1. GeSeS (space group P42mc), carriers: holes: DFT-HSE06 hole mass m_h along the lowest-mass direction with the HSE06 hybrid functional 0.52 mₑ, assured hole density-of-states effective mass (HSE06) 3.42 mₑ, p-type Fermi surface complexity factor calculated with the HSE06 hybrid functional 9.1, assured N_v*K* for holes (HSE06) 9.1, minimum same-k energy spacing between the topmost valence band and the next near the valence band maximum in HSE06 0.92 eV, average in-plane hole effective mass (HSE06) 0.52 mₑ
2. SnBrF (space group P212121): r2SCAN, of the electrons alone, at long wavelengths n_max − n_min 0.116, refractive index n 2.005
3. CsPbF3 (space group Amm2): DFT-HSE06 calculated band gap 4.4 eV
4. MgCdTeSe (space group R3m): DFT-HSE06 calculated band gap 1.8 eV
5. ZrSn3O8 (space group P2/c): r2SCAN, Reuss's bound at 300 K Reuss bulk modulus K_R at 300 K (r2SCAN) 187.9 GPa
6. tungsten disilicide (space group P63/mmc): r2SCAN+D4 crystal density 8.60 g/cc, energy relative to the most stable decomposition products 383 meV atom⁻¹, total DOS at the Fermi energy 0.13 per eV per atom [experimental value: WSi2 (C11b, I4/mmm): density 9870 kg/m³]
7. Mg3TaN3F (space group Pm-3m): DFT-r2SCAN mean atomic volume 10 A^3/atom
8. K2NiF5 (space group P4/mmm): r2SCAN+U G-modulus 16 GPa, E 41 GPa